Calculated properties

Task: estimate the DFT (PBE) result for the (110) Ni$_3$FeB$_2$ surface in Fmm2 (3.6 Å film).
Answer: γ$_{surf}$ 2.2 J/m2

Q: What does rSCAN give for the (100) surface of ScVSi2 in Pmn21 (3.6 Å film)?
A: The electron affinity χ is 4.3 eV.

Q: What does HSE06 hybrid DFT give for V$_{\mathrm{Cs}}$ (q = 0) (12-fold site) in NbCs$_3$O$_8$ in I$\bar{4}$2m (48-atom cell)?
A: The calculated maximum gap around the Fermi energy is 4.096 eV, the calculated occupied-unoccupied gap is 0.000 eV, the total spin moment per cell is 1 μ_B and the max. atomic spin moment m$_s$ is 0.096 μ_B.

Q: What does PBEsol+D3(BJ) give for the (11$\bar{2}$0) ordered NaLiTe$_{0.5}$Se$_{0.5}$ surface in R3m (7.1 Å film)?
A: The ionization potential (IP) is 4.6 eV.

Task: estimate the DFT (PBEsol) result for Al$_3$Ga$_2$NP$_4$ in Cm.
Answer: calculated maximum gap around the Fermi energy 1.044 eV and calculated occupied-unoccupied gap 1.044 eV

Q: What does DFT (PBEsol) give for V$_{\mathrm{Ge}}$ (q = 0) (next to 1 C) in Ge$_2$SiC in P3m1 (32-atom cell)?
A: The largest atomic shift in the host crystal is 0.586 Å.

Task: estimate the DFT-LDA result for the (010) surface of InGa5As6 in Cm (12.4 Å film) (remark: doubtful: it includes the strain energy of another functional's geometry).
Answer: γ$_{surf}$ 0.8 J/m2

Task: estimate the PET-MAD-S 1.6 (machine-learned potential) result for a neutral H interstitial in SnGe4STe4 in P1 (30-atom cell, from the pure elements) (remark: doubtful: it includes the strain energy of another functional's geometry).
Answer: defect formation energy 0.8 eV

Q: What does HSE06@PBE give for ordered Sn$_{0.25}$Ge$_{0.75}$O$_2$ in P2?
A: The calculated band gap E$_g$ is 3.5 eV.

Task: estimate the HSE06@PBE result for the (11-20) surface of MgZn3S4 in P3m1 (5.7 Å film).
Answer: ionization potential (IP) 7.0 eV

Q: What does r2SCAN meta-GGA give for MoW$_2$GeSi$_5$ in Cm?
A: The volume per atom is 14 Å³ per atom.

Task: estimate the r2SCAN meta-GGA result for V$_{\mathrm{Hg}}$ (q = 0) in HgCdMgTe$_3$ in Imm2 (30-atom cell).
Answer: mean outward displacement of first-shell atoms from the defect site -0.248 Å and largest atomic shift in the host crystal 0.261 Å

Task: estimate the DFT (PBEsol) result for the (001) yttrium niobate surface in P2$_1$ (5.3 Å film).
Answer: electron affinity χ 1.3 eV

Task: estimate the DFT (PBE) result for B$_{\mathrm{i}}$ (q = 0) in cubic tricobalt tetraoxide (28-atom cell).
Answer: total spin moment per cell 5.04 μ_B and max. atomic spin moment m$_s$ 2.243 μ_B

Q: What does revPBE give for the (010) ordered NbAs$_{0.5}$P$_{0.5}$ surface in Imm2 (5.1 Å film) (remark: doubtful: it includes the strain energy of another functional's geometry)?
A: The γ$_{surf}$ is 2.3 J/m2.

Q: What does r2SCAN meta-GGA give for SnHfPb$_2$Ag$_4$Se$_8$ in C2 (remark: doubtful: it includes the strain energy of another functional's geometry)?
A: The formation energy from the elements is -0.5 eV/atom.